First-principles data

CsCa2W2ReO12 [C2/c, #15] | r2SCAN | area fraction of the dominant facet family in the Wulff shape: 68 %
Th3Tl5 [Cmcm, #63], (110) slab | r2SCAN+rVV10 | γ_surf: 1.2 J m-2
Ca4NiCo3Si8O24 [P1] | r2SCAN+U | largest site-resolved magnetic moment: 2.63 μB | J_s: 0.00 T | energetic preference for ferromagnetism over the lowest-lying alternative ordering: -2 meV per magnetic atom
Mo2B9P13 [R3m] | r2SCAN | volume per atom: 13 Å3/atom